{"formula": "tetragonal Mn₂NiZn", "sg": "No. 123", "xc": "PBE", "lowest optical phonon at the zone centre (negative if imaginary) [cm⁻¹]": 153.7}
{"formula": "tetragonal LaOSbZn(100) surface", "sg": "No. 129", "case": "t_film = 8.4 Å", "xc": "HSEsol", "ionization energy [eV]": 3.37}
{"formula": "CuPt-ordered AlAs₂Ga(112̄0) surface", "case": "t_film = 18.0 Å", "xc": "PW91", "calculated band gap [eV]": 0.92}
{"formula": "rhombohedral SbScSe₂Te", "sg": "No. 160", "xc": "AM05", "remark": "doubtful: it includes the strain energy of another functional's geometry", "formation energy [eV/atom]": -0.89}
{"formula": "rhombohedral CoMnSb₂V₂(112̄0) surface", "sg": "No. 160", "case": "t_film = 4.1 Å", "xc": "LDA", "remark": "doubtful", "work function [eV]": 4.28}
{"formula": "LaRh3B", "sg": "Pm-3m", "xc": "LAK", "remark": "doubtful", "density of states within about 0.4 eV of the Fermi level [states/eV per atom]": 0.543}
{"formula": "tetragonal MoNTi(110) surface", "sg": "No. 109", "case": "t_film = 7.4 Å", "xc": "r2SCAN", "remark": "doubtful: it includes the strain energy of another functional's geometry", "surface energy [J/m2]": 2.89}
{"formula": "Al2AsSb", "sg": "R3m", "case": "(11-20) surface, 4.2 Å film", "xc": "LAK", "electron affinity [eV]": 3.53}
{"formula": "rhombohedral InO₃Sc(0001) surface", "sg": "No. 148", "case": "t_film = 4.8 Å", "xc": "LDA", "electron affinity [eV]": 3.41}
{"formula": "monoclinic MnO₆Se₂", "sg": "No. 14", "case": "Sb_Se defect, with 25% antimony", "xc": "PBEsol", "net spin moment of the cell [μB]": 5, "largest spin moment on one atom [μB]": 2.554}
{"formula": "ClPW", "case": "P_Cl⁰ defect in a sheet, supercell of 36 atoms", "xc": "HSE06", "remark": "doubtful", "calculated widest gap near the Fermi level [eV]": 1.031, "net spin moment of the cell [μB]": 2}
{"formula": "wurtzite GaP", "sg": "No. 186", "case": "P_Ga⁰ defect, supercell size: 36 atoms, chemical potential limit: Ga-rich", "xc": "LDA", "remark": "doubtful: it includes the strain energy of another functional's geometry", "formation energy [eV]": 3.26}